Calculated properties

Zn6S3Se2Te [P3m1] by DFT (PBE) → density 4.697 g/cm³, mean distance to the nearest neighbour 2.416 Å, lattice constant a 4.003 Å, lattice constant c 19.72 Å, mean distance from the Zn site to its 4 nearest neighbours 2.459 Å
α-Si3N4 [P31c] by DFT (r2SCAN) → mean electron effective mass 0.69 m_e; vs lab value: Si3N4 (amorphous): electron mass = 0.5 m_e (film, approximate value)
FePt2Co [Pmmm, no. 47] by MACE-MPA-0 (machine-learned potential) → formation energy -0.17 eV/atom
spinel Cr2ZnS4 [Fd-3m, no. 227] by DFT (PBE) → largest spin moment on one atom 2.724 μB